Computed values

Formula & Case & Theory & Shortest bond between an Ru atom of the adsorbate and an Ru atom of the surface [Å] & Nearest surface Ru distance from adsorbate C [Å] & d_max(C-C) within the adsorbate [Å] & r_max(Ru–C), adsorbate-internal bonds [Å] & d_C–H of the adsorbed species [Å] \\
\hline
Ru(CH2CHCHCH)(PhEt) adsorbed on Ru(10-15) & PhEt: ethylbenzene & rev-vdW-DF2 & 2.49 & 2.10 & 1.53 & 2.17 & 1.14 \\